DFT results

Task: estimate the DFT-r2SCAN result for a Ga atom (bonded to 4 O; 2.83 Å from the defect) at interstitial H (charge +1; as a hydroxyl; nearest metals Ga at 2.2 Å, Ga at 2.4 Å, Ga at 2.7 Å, Ga at 2.7 Å and Ga at 2.8 Å) in amorphous indium gallium oxide with an atomic In:Ga ratio of 1:2 (remark: not checked against measurements; a learned potential made the glass; includes a lasting rearrangement of the glass; without the cell's charged background, about 0.2 eV higher per unit of positive charge; with the core hole its sign may differ).
Answer: Ga 1s XPS binding energy shift (initial-state approximation) referenced to the mean of all Ga sites in the defect-free film 0.07 eV and initial-state ΔBE(Ga 1s) vs. the same atom without the defect -0.06 eV

Q: What does DFT-r2SCAN give for a Ga atom (bonded to 4 O; 3.92 Å from the defect) at an O vacancy (charge 0; the missing O was bonded to 2 Ga and 1 Zn; nearest metals Ga at 1.5 Å, Ga at 1.6 Å, Zn at 2.4 Å, Zn at 3.1 Å and Ga at 3.2 Å) in amorphous Ga-Zn oxide (Ga:Zn = 2:1) (remark: not checked against measurements; a learned potential made the glass; with the core hole its sign may differ)?
A: The Ga 1s XPS binding energy shift (initial-state approximation) referenced to the mean of all Ga sites in the defect-free film is -0.30 eV and the initial-state ΔBE(Ga 1s) vs. the same atom without the defect is -0.13 eV.

Q: What does DFT-r2SCAN give for a Ga atom (bonded to 5 O; 3.76 Å from the defect) at an O vacancy holding one H (charge -1; as H on metal; the missing O was bonded to 3 Ga; nearest metals Ga at 1.7 Å, Ga at 1.8 Å, Ga at 2.2 Å, In at 3.2 Å and Ga at 3.4 Å) in amorphous In-Ga oxide (In:Ga = 1:5) (remark: not checked against measurements; a learned potential made the glass; metals trap two of the electrons, and in HSE06 such forms are almost never as stable as charge +1; without the cell's charged background, about 0.2 eV higher per unit of positive charge; with the core hole its sign may differ)?
A: The Ga 1s XPS binding energy shift (initial-state approximation) referenced to the mean of all Ga sites in the defect-free film is -0.31 eV and the initial-state ΔBE(Ga 1s) vs. the same atom without the defect is -0.09 eV.

Task: estimate the DFT-r2SCAN result for a Ga atom (with a share of the trapped electrons; neighbours O at 1.87, 1.97 and 2.02 Å; nearest metal Ga at 2.54 Å; 1.38 Å from the defect) at an O vacancy holding one H (charge -1; as H on metal; the missing O was bonded to 2 Ga and 1 Zn; nearest metals Ga at 1.4 Å, Ga at 1.8 Å, Zn at 2.8 Å, Ga at 3.2 Å and Ga at 3.3 Å) in amorphous gallium zinc oxide with an atomic Ga:Zn ratio of 5:1 (remark: not checked against measurements; a learned potential made the glass; metals trap two of the electrons; without the cell's charged background, about 0.2 eV higher per unit of positive charge; with the core hole its sign may differ).
Answer: Ga 1s XPS binding energy shift (initial-state approximation) referenced to the mean of all Ga sites in the defect-free film 0.26 eV and initial-state ΔBE(Ga 1s) vs. the same atom without the defect 0.13 eV

Task: estimate the DFT-r2SCAN result for a Ga atom (bonded to 4 O; 3.53 Å from the defect) (the higher in shift of 2 such) at an O vacancy with one H 2.4 Å away (charge -1; as H on metal; the missing O was bonded to 1 Ga and 2 Zn; the metals nearest to the vacant site are Ga at 1.4 Å, Zn at 1.6 Å, Zn at 1.7 Å, Ga at 3.3 Å and Ga at 3.4 Å) in amorphous gallium zinc oxide with an atomic Ga:Zn ratio of 1:1 (remark: not checked against measurements; a learned potential made the glass; metals trap two of the electrons; without the cell's charged background, about 0.2 eV higher per unit of positive charge; with the core hole its sign may differ).
Answer: Ga 1s XPS binding energy shift (initial-state approximation) referenced to the mean of all Ga sites in the defect-free film 0.16 eV and initial-state ΔBE(Ga 1s) vs. the same atom without the defect -0.05 eV

Q: What does DFT-r2SCAN give for a Ga atom (bonded to 5 O; to 4 O without the defect; 2.55 Å from the defect) at interstitial H (charge -1; as a hydroxyl; nearest metals Ga at 2.4 Å, Ga at 2.5 Å, Ga at 2.8 Å, Ga at 3.0 Å and Ga at 3.0 Å) in amorphous Ga2O3 (remark: not checked against measurements; a learned potential made the glass; metals trap two of the electrons; includes a lasting rearrangement of the glass; without the cell's charged background, about 0.2 eV higher per unit of positive charge; with the core hole its sign may differ)?
A: The Ga 1s XPS binding energy shift (initial-state approximation) referenced to the mean of all Ga sites in the defect-free film is -0.06 eV and the initial-state ΔBE(Ga 1s) vs. the same atom without the defect is -0.22 eV.

Q: What does DFT-r2SCAN give for a Ga atom (bonded to 4 O; 3.02 Å from the defect) at an O vacancy holding one H (charge +1; as H on metal; the missing O was bonded to 1 Ga and 3 Zn; nearest metals Zn at 1.8 Å, Zn at 1.9 Å, Zn at 2.8 Å, Ga at 3.0 Å and Zn at 3.2 Å) in amorphous Ga-Zn oxide (Ga:Zn = 1:2) (remark: not checked against measurements; a learned potential made the glass; includes a lasting rearrangement of the glass; without the cell's charged background, about 0.2 eV higher per unit of positive charge; with the core hole its sign may differ)?
A: The Ga 1s XPS binding energy shift (initial-state approximation) referenced to the mean of all Ga sites in the defect-free film is 0.32 eV and the initial-state ΔBE(Ga 1s) vs. the same atom without the defect is -0.13 eV.

Q: What does DFT-r2SCAN give for a Ga atom (bonded to 4 O; 2.82 Å from the defect) at interstitial H (charge +1; as a hydroxyl; nearest metals Ga at 2.3 Å, Zn at 2.3 Å, Zn at 2.7 Å, Ga at 2.8 Å and In at 3.0 Å) in underdense amorphous InGaZnO₄ of density 5.53 g/cm³ (remark: not checked against measurements; a learned potential made the glass; without the cell's charged background, about 0.2 eV higher per unit of positive charge; with the core hole its sign may differ)?
A: The Ga 1s XPS binding energy shift (initial-state approximation) referenced to the mean of all Ga sites in the defect-free film is 0.07 eV and the initial-state ΔBE(Ga 1s) vs. the same atom without the defect is 0.25 eV.

Q: What does DFT-r2SCAN give for a Ga atom (bonded to 4 O; 2.46 Å from the defect) at interstitial H (charge +1; as a hydroxyl; nearest metals Ga at 2.5 Å, Zn at 2.5 Å, Zn at 2.6 Å, In at 2.8 Å and Ga at 3.0 Å) in amorphous In-Ga-Zn oxide (In:Ga:Zn = 1:2:1) (remark: not checked against measurements; a learned potential made the glass; without the cell's charged background, about 0.2 eV higher per unit of positive charge; with the core hole its sign may differ)?
A: The Ga 1s XPS binding energy shift (initial-state approximation) referenced to the mean of all Ga sites in the defect-free film is 0.05 eV and the initial-state ΔBE(Ga 1s) vs. the same atom without the defect is 0.19 eV.

Q: What does DFT-r2SCAN give for a Ga atom (bonded to 4 O; 3.87 Å from the defect) at interstitial H (charge -1; as a hydroxyl; nearest metals Zn at 2.5 Å, Zn at 2.5 Å, Zn at 3.3 Å, Zn at 3.4 Å and Zn at 3.6 Å) in amorphous Ga-Zn oxide (Ga:Zn = 1:5) (remark: not checked against measurements; a learned potential made the glass; it may ionize in a larger cell; metals trap two of the electrons, and in HSE06 such forms are almost never as stable as charge +1; without the cell's charged background, about 0.2 eV higher per unit of positive charge; with the core hole its sign may differ)?
A: The Ga 1s XPS binding energy shift (initial-state approximation) referenced to the mean of all Ga sites in the defect-free film is 0.07 eV and the initial-state ΔBE(Ga 1s) vs. the same atom without the defect is -0.07 eV.

Task: estimate the DFT-r2SCAN result for a Ga atom (bonded to 5 O; 2.66 Å from the defect) at an O vacancy holding two H (charge +2; as one H on metal and a hydroxyl; the missing O was bonded to 2 In and 2 Ga; nearest metals Ga at 1.7 Å, In at 2.3 Å, In at 2.4 Å, Ga at 2.6 Å and In at 3.5 Å) in amorphous In-Ga-Zn-O (In:Ga:Zn = 3:2:1) (remark: not checked against measurements; a learned potential made the glass; without the cell's charged background, about 0.2 eV higher per unit of positive charge; with the core hole its sign may differ).
Answer: Ga 1s XPS binding energy shift (initial-state approximation) referenced to the mean of all Ga sites in the defect-free film 0.21 eV and initial-state ΔBE(Ga 1s) vs. the same atom without the defect 0.45 eV

Task: estimate the DFT-r2SCAN result for a Ga atom (bonded to 4 O; 3.89 Å from the defect) at an O vacancy (charge 0; the missing O was bonded to 3 Ga; nearest metals Ga at 1.2 Å, Ga at 1.7 Å, Ga at 3.0 Å, Zn at 3.1 Å and Ga at 3.5 Å) in amorphous In-Ga-Zn-O (In:Ga:Zn = 1:4:1) (remark: not checked against measurements; a learned potential made the glass; with the core hole its sign may differ).
Answer: Ga 1s XPS binding energy shift (initial-state approximation) referenced to the mean of all Ga sites in the defect-free film -0.11 eV and initial-state ΔBE(Ga 1s) vs. the same atom without the defect -0.08 eV

Q: What does DFT-r2SCAN give for a Ga atom (bonded to 4 O; 3.58 Å from the defect) at an O vacancy (charge +2; the missing O was bonded to 2 Ga; nearest metals Ga at 1.6 Å, Ga at 2.7 Å, Zn at 2.8 Å, Ga at 3.1 Å and In at 3.5 Å) in amorphous In-Ga-Zn-O (In:Ga:Zn = 1:3:2) (remark: not checked against measurements; a learned potential made the glass; includes a lasting rearrangement of the glass; without the cell's charged background, about 0.2 eV higher per unit of positive charge; with the core hole its sign may differ)?
A: The Ga 1s XPS binding energy shift (initial-state approximation) referenced to the mean of all Ga sites in the defect-free film is 0.18 eV and the initial-state ΔBE(Ga 1s) vs. the same atom without the defect is 0.13 eV.

Q: What does DFT-r2SCAN give for a Ga atom (bonded to 4 O; 3.15 Å from the defect) at an O vacancy with one H 4.2 Å away (charge -1; as H on metal; the missing O was bonded to 2 In and 2 Ga; the metals nearest to the vacant site are In at 1.6 Å, Zn at 1.8 Å, Ga at 1.9 Å, Ga at 3.1 Å and Ga at 3.6 Å) in amorphous In-Ga-Zn-O (In:Ga:Zn = 2:3:1) (remark: not checked against measurements; a learned potential made the glass; it may ionize in a larger cell; metals trap two of the electrons, and in HSE06 such forms are almost never as stable as charge +1; without the cell's charged background, about 0.2 eV higher per unit of positive charge; with the core hole its sign may differ)?
A: The Ga 1s XPS binding energy shift (initial-state approximation) referenced to the mean of all Ga sites in the defect-free film is -0.10 eV and the initial-state ΔBE(Ga 1s) vs. the same atom without the defect is 0.02 eV.

Q: What does DFT-r2SCAN give for a Ga atom (bonded to 5 O; 3.31 Å from the defect) at interstitial H (charge -1; as H on metal; nearest metals Ga at 1.7 Å, In at 2.2 Å, In at 2.8 Å, Ga at 2.9 Å and Ga at 3.1 Å) in amorphous indium gallium oxide with an atomic In:Ga ratio of 2:1 (remark: not checked against measurements; a learned potential made the glass; the structure isn't a minimum in HSE06; usually not the lowest form at this charge; without the cell's charged background, about 0.2 eV higher per unit of positive charge; with the core hole its sign may differ)?
A: The Ga 1s XPS binding energy shift (initial-state approximation) referenced to the mean of all Ga sites in the defect-free film is -0.33 eV and the initial-state ΔBE(Ga 1s) vs. the same atom without the defect is 0.10 eV.

Task: estimate the DFT-r2SCAN result for a Ga atom (bonded to 4 O; 3.21 Å from the defect) at an O vacancy holding one H (charge +1; as H on metal; the missing O was bonded to 1 In, 1 Ga and 1 Zn; nearest metals Ga at 1.7 Å, In at 2.3 Å, Zn at 2.4 Å, In at 3.3 Å and Zn at 3.3 Å) in amorphous In-Ga-Zn-O (In:Ga:Zn = 2:1:2) (remark: not checked against measurements; a learned potential made the glass; without the cell's charged background, about 0.2 eV higher per unit of positive charge; with the core hole its sign may differ).
Answer: Ga 1s XPS binding energy shift (initial-state approximation) referenced to the mean of all Ga sites in the defect-free film 0.33 eV and initial-state ΔBE(Ga 1s) vs. the same atom without the defect 0.01 eV